tetragonal RaSr2CoO5 [I4/mcm, #140] was studied in r2SCAN+U, where its density ρ equals 6.31 g/cm3 and its heat of formation with spin-orbit effects included equals -2.413 eV/atom.

Within r2SCAN+rVV10, monoclinic La5Si5I3 [C2/m, #12] is found to have an average Bader charge of La of 1.46 e, an average Bader charge of Si of -1.02 e and an average Bader charge of I of -0.73 e.